DFT results

tetragonal In$_2$Ca$_3$ (P4$_2$/mnm, tetragonal) / DFT (r2SCAN) / average QTAIM charge of Ca: 1.21 e / average QTAIM charge of In: -1.81 e